Computed values

Task: estimate the PBEsol on HSE06 geometries result for an Ir substitutional on Ga (Ir_{Ga}) in β-gallium(III) oxide [C2/m, monoclinic] (charge +2, spin 1, on the Ga site with 6 O at a mean 2.00 Å, about Cs symmetry, nucleus: Ir with 6 O at 1.91 to 2.01 Å, part of the defect and with the most spin) (remark: transition-metal guests' couplings missed their lab check; much of the isotropic part may be the PAW potential's error; the PAW potential made test molecules' isotropic parts too large; the orbital term is left out, and may be large; the isotropic part lacks core polarization).
Answer: ¹⁹³Ir isotropic hyperfine coupling constant A_iso -46.5 MHz

Task: estimate the DD-PBE0 on HSE06 geometries result for Ir on Hf's site in monoclinic HfO2 [P21/c] (charge 0, spin 1/2, about C1 symmetry, nucleus: Ir with 6 O at 1.94 to 2.13 Å, part of the defect and with the most spin) (remark: transition-metal guests' couplings missed their lab check; much of the isotropic part may be the PAW potential's error; the PAW potential made test molecules' isotropic parts too large; the orbital term is left out, and may be large; the isotropic part lacks core polarization).
Answer: ¹⁹³Ir isotropic hyperfine coupling constant A_iso -62.2 MHz

Q: What does HSE06 give for an Ir substitutional on Ga (Ir_{Ga}) in IGZO [P2/m, monoclinic] (Ga and Zn ordered in rows, charge 0, spin 1, about Cs symmetry, nucleus: Ir with 5 O at 2.02 to 2.10 Å, part of the defect and with the most spin) (remark: transition-metal guests' couplings missed their lab check; much of the isotropic part may be the PAW potential's error; the PAW potential made test molecules' isotropic parts too large; the orbital term is left out, and may be large; the isotropic part lacks core polarization; in a test radical the isotropic part was over 25% off the all-electron value)?
A: The ¹⁹³Ir isotropic hyperfine coupling constant A_iso is -56.8 MHz.